Computed values

At the r2SCAN level, interstitial F in Hf in P63/mmc (most stable site, F next to 6 Hf) shows a closest F-Hf contact of 2.33 Å and a F offset from the nearest ideal Hf position of 2.23 Å.